Ni₄Ag₄Ge (I4/mmm, no. 139) | r2SCAN | volume: 14.2 Å³ per atom